Computed values

r2SCAN ΔSCF on r2SCAN+rVV10 geometries predicts that a surface Ti atom (bonded to 5 N, and to 2 C of the adsorbate; 0.3 Å above the adsorbate-free surface's top heavy atom) beside intact adsorbed tricarbonyl(2,3-dimethylbutadiene)ruthenium on bare TiN (100) substrate (coverage 0.86 per nm²) (remark: its lab check passed, but had no case like this) has a core-level Ti 2p3/2 binding-energy shift (relative to the substrate's own line) of 0.17 eV, an initial-state part of the Ti 2p3/2 shift (relative to the substrate's own line) of 0.21 eV and a final-state (screening) part of the Ti 2p3/2 shift (relative to the substrate's own line) of -0.04 eV.